Calculated properties

RPBE//r²SCAN+rVV10 predicts that the reaction C5H9O2* → C5H9O* + O* at a full inhibitor layer of pivalic acid (bound by tBuCOOH → C5H9O2* + ½ H2; 3.8 per nm²) on clean (0001) surface of ruthenium (A = 1.57 nm² per cell) (remark: r2SCAN+rVV10 missed its lab check on layers' densities and losses) has a ΔE‡ of 1.26 eV. RPBE//r²SCAN+rVV10 gives the etch step (*O)2SiF2 + HF(g) → (*O)SiF3 + *OH (HF breaking the Si-O back bond; once the site has reacted with 1 HF) on α-cristobalite SiO2(101) with 4.9 F per nm² (1.63 nm² cell) (remark: r2SCAN+rVV10 missed its lab check on barriers) a forward barrier from the adsorbed state of 1.19 eV, a saddle-point energy relative to the separated-reactant asymptote of 1.28 eV, a reverse activation energy of 1.14 eV and an overall activation energy (maximum energy increase from any state to any subsequent state) of 1.28 eV. HSE06-D3(BJ)//r²SCAN+rVV10 predicts that the ligand transfer F* + HCl → Cl* + HF, which hands Cl to a top Hf atom (originally bonded to 5 F and 3 O) on fluorinated m-HfO2(-111), F areal density 18.3 × 10¹⁴ cm⁻² (surface area of 1.31 nm² per cell) (remark: r2SCAN+rVV10 missed its lab check on barriers; no saddle was found; the ligand ends on another atom; the starting site has a lower form; the surface is metastable, as it has a lower form) has an activation energy Ea, referenced to the adsorbed state of 0.68 eV. r²SCAN+rVV10 gives the reaction [C4H9S]* + Ru(chd)(CO)3 → [C4H9S]Ru(chd)(CO)2* + CO (Ru(chd)(CO)3 = tricarbonyl(1,3-cyclohexadiene)ruthenium) at a full inhibitor layer of butanethiol (bound by BuSH → C4H9S* + ½ H2; 5.6 per nm²) on pristine TiN(100) (A = 1.78 nm² per cell) (remark: not checked against measurements; from a constrained structure, not a true saddle; its electronic state is in doubt; the reference layer relaxed to a lower form) an activation energy Ea referenced to the adsorbed state of 5.61 eV. rev-vdW-DF2//r²SCAN+rVV10 gives the etch step (*N)SiF3 + HF(g) + NH3(g) → *NH + NH3(g) + SiF4(g) (HF breaking the last Si-N back bond, with NH3 as the proton's relay; once the site has reacted with 2 HF; the site also has a dative bond) on beta-Si3N4 (0001) surface bearing 6.0 NH2 and 6.0 NH per nm² (surface area of 1.50 nm² per cell) (remark: r2SCAN+rVV10 missed its lab check on barriers; the reference surface relaxed to a lower form) an activation energy Ea, referenced to the adsorbed state of 0.78 eV, a saddle-point energy relative to the separated reactants of -0.47 eV, a reverse barrier from the adsorbed products of 1.31 eV and an overall activation energy with desorption included, taken as the largest climb from any state to a later one of 1.19 eV. optB88-vdW//r²SCAN+rVV10 gives the reaction C4H10N* → C4H9* + HN* at a full inhibitor layer of butylamine (bound by BuNH2 → C4H10N* + ½ H2; 6.1 per nm²) on clean (111) surface of copper (A = 1.48 nm² per cell) (remark: r2SCAN+rVV10 missed its lab check on layers' densities and losses) a ΔE‡ of 2.08 eV. rev-vdW-DF2//r²SCAN+rVV10 gives the reaction MgCp2 → Mg(C5H5)* + C5H5* (dissociative adsorption) on bare Si(100), with buckled dimers (p(2×2)) (1.18 nm² cell) (remark: r2SCAN+rVV10 missed its lab check on barriers) an energy barrier measured from an intermediate of 0.66 eV, a ΔETS with reactants at infinite separation as reference of -0.99 eV and a backward barrier from an intermediate of 0.66 eV. rev-vdW-DF2//r²SCAN+rVV10 gives the ligand transfer F* + NbCl5 → Cl* + NbFCl4, which hands Cl to a top Ga atom (originally bonded to 3 F and 2 O) on β-Ga2O3(010) slab with a fluorinated surface holding 11.6 F per nm² (surface area of 1.37 nm² per cell) (remark: r2SCAN+rVV10 missed its lab check on barriers; a higher saddle may lie on the way; a lower path may exist; the surface is metastable, as it has a lower form) an activation energy Ea, referenced to the adsorbed state of 0.50 eV, a saddle-point energy relative to the separated reactants of -1.11 eV and a reverse barrier from the adsorbed products of 0.06 eV. ωB97M-V//r²SCAN+rVV10 gives the reaction Br* + H* → HBr(g) (recombinative desorption) at two bonded surface atoms (Si-Br and C-H) on otherwise H-saturated 4H-SiC(11-20) (A = 1.07 nm² per surface cell) (remark: r2SCAN+rVV10 missed its lab check on barriers; the saddle may be that of another motion) an E_act of 3.76 eV, a reverse barrier from the adsorbed products of 0.04 eV and an overall reaction barrier, maximum energy rise from any state to a subsequent state, including product desorption of 4.12 eV. RPBE//r²SCAN+rVV10 gives the ligand transfer O* + Hhfac → O-H* + hfac*, which hands hfac to a top Sn atom (originally bonded to 5 O) on bare rutile SnO2(110) (1.29 nm² cell) (remark: not checked against measurements; a lower path may exist; sensitive to the slab's thickness) an activation energy Ea, referenced to the adsorbed state of 0.15 eV, a saddle-point energy relative to the separated reactants of 0.55 eV, a reverse activation energy of 1.47 eV and an overall energy barrier (largest energy rise from any state to any later state) of 0.55 eV. r²SCAN+rVV10 gives the reaction NH2N(CH3)2(g) → NH2* + N(CH3)2* (dissociative adsorption; NH2 goes to the N atom and N(CH3)2 to the Ga atom) at two top atoms that surface each other across a trough (bare Ga and bare N) on bare GaN(10-10) surface (A = 1.32 nm² per surface cell) (remark: this method missed its lab check on barriers) an Ea (relative to the adsorbed state) of 2.56 eV, a ΔETS with reactants at infinite separation as reference of 0.24 eV and a reverse activation energy of 1.83 eV. r²SCAN+rVV10 predicts that the reaction butanal → C4H7O* + H* (by C-H scission) on clean (110) surface of molybdenum (A = 1.12 nm² per cell) (remark: this method missed its lab check on barriers) has an activation energy Ea referenced to the adsorbed state of 0.28 eV and a ΔE‡ relative to the separated reactants of -2.32 eV. r²SCAN+rVV10 predicts that the etch step Cl2(g) → 2 Cl (together on the site's own Si), with the surface's Ge-Si (the named bond) and Si-Cl parted (the first reaction of Cl2 near the Si-Ge back bond of (*Ge)(*Si)SiCl2; once the site has reacted with 1 Cl2) on Si0.5Ge0.5(100)-(2×1) with one Cl per dimer atom (surface area of 1.22 nm² per cell) (remark: this method missed its lab check on barriers; a higher saddle may lie on the way; another bond may react more easily; includes the strain of a crowded layer; one random arrangement of the alloy) has an activation energy Ea, referenced to the adsorbed state of 0.74 eV, a saddle-point energy relative to the separated reactants of 0.53 eV, a reverse activation energy of 2.75 eV and an overall energy barrier (largest energy rise from any state to any later state) of 0.74 eV. rev-vdW-DF2//r²SCAN+rVV10 predicts that the reaction Hacac → acac* + H* (by O-H scission; Hacac = acetylacetone (enol)) on clean (0001) surface of cobalt (A = 0.84 nm² per cell) (remark: r2SCAN+rVV10 missed its lab check on barriers) has an activation energy Ea referenced to the adsorbed state of 0.65 eV and a ΔE‡ relative to the separated reactants of -0.36 eV. HSE06-D3(BJ)//r²SCAN+rVV10 gives the etch step (*Ge)(*GeH)2GeH + H2O(g) + NH3(g) → (*Ge)(*GeH)2Ge(OH) + H2(g) + NH3(g) (H2O replacing H, with NH3 as the proton's relay) on Ge(110) with a monolayer of H (one on each outermost Ge atom) (simulation cell of 1.36 nm²) (remark: r2SCAN+rVV10 missed its lab check on barriers) a forward barrier from the adsorbed state of 1.60 eV, a saddle-point energy relative to the separated-reactant asymptote of 1.03 eV and a reverse barrier from the adsorbed products of 1.26 eV. rev-vdW-DF2//r²SCAN+rVV10 gives the reaction O-H* + Hf(NEtMe)4 → O-Hf(NEtMe)3* + HNEtMe (Hf(NEtMe)4 = tetrakis(ethylmethylamido)hafnium) on hydroxylated monoclinic ZrO2(-111), with 4.5 bridging OH per nm² (1.33 nm² cell) (remark: r2SCAN+rVV10 missed its lab check on barriers; includes a rearrangement of the surface) an activation energy Ea referenced to the adsorbed state of 0.28 eV.